Computed values

- tetragonal Au₃Sc₂Y [#123]: OFR2 formation enthalpy -0.8 eV/atom
- WSe2 [R-3m]: rev-vdW-DF2 formation enthalpy -0.3 eV/atom [measured: WSe2 (P63/mmc): formation enthalpy = -185.3 kJ/mol (298 K)]
- NbRe2S4Se2 [P3m1]: RPA@r²SCAN formation enthalpy -0.5 eV/atom
- hexagonal ZnSc₆S₂ [#190]: WC (remark: doubtful: it includes the strain energy of another functional's geometry) formation enthalpy -0.9 eV/atom
- orthorhombic MgCu₂Cl₄ [#39]: PBEsol+D3(BJ) (remark: doubtful: it includes the strain energy of another functional's geometry) formation enthalpy -1.0 eV/atom
- rhombohedral GaPtRuMn [#160]: PBEsol formation enthalpy -0.3 eV/atom
- triclinic InTlNa₂Br₄ [#2]: PET-MAD-S 1.6 (machine-learned potential) formation enthalpy -1.4 eV/atom
- tetragonal AlCdZr₂ [#123]: LDA formation enthalpy -0.4 eV/atom
- Mg3Pb3Cu4In4 [C2/m], C2/m order with 100% unlike pairs: PET-OMAD-S (machine-learned potential) formation enthalpy 0.1 eV/atom
- tetragonal Zn₂Mn₂N [#123]: LDA formation enthalpy 0.2 eV/atom
- AlTi₄N₃ MAX phase: optPBE-vdW formation enthalpy -1.6 eV/atom
- tetragonal Mn₂V [#139]: PBEsol formation enthalpy -0.1 eV/atom
- orthorhombic Al₈Ag₂Ni₂W₃Ru [#69]: r²SCAN+rVV10 formation enthalpy -0.2 eV/atom
- rhombohedral Sn₅OTe₄ [#166]: r2SCAN (remark: doubtful: it includes the strain energy of another functional's geometry) formation enthalpy -0.3 eV/atom
- KGeP [P63mc]: PBEsol formation enthalpy -0.3 eV/atom
- rhombohedral BeCd₄STe₄ [#160]: HSE06 formation enthalpy -0.5 eV/atom
- rhombohedral SbScSeTe₂ [#160]: r²SCAN+D3(BJ) formation enthalpy -0.9 eV/atom
- Ti4AuIn3 [P4/mmm]: SCAN+rVV10 (remark: doubtful: it includes the strain energy of another functional's geometry) formation enthalpy -0.4 eV/atom
- Mg3MoO6 [R3]: optB88-vdW formation enthalpy -2.8 eV/atom
- tetragonal GaZnPdPt [#99]: r2SCAN formation enthalpy -0.6 eV/atom
- rhombohedral CdP₂ [#160]: HSE06 (remark: doubtful: it includes the strain energy of another functional's geometry) formation enthalpy 0.1 eV/atom
- trigonal TiHf₄S₄Se₆ [#156]: PET-OMAD-S (machine-learned potential) (remark: doubtful: it includes the strain energy of another functional's geometry) formation enthalpy -1.4 eV/atom
- tetragonal Ru₃Nb [#139]: PBEsol formation enthalpy -0.1 eV/atom
- rhombohedral Sn₂Pd₃Ag₃ [#160]: PET-MAD-S 1.6 (machine-learned potential) formation enthalpy -0.3 eV/atom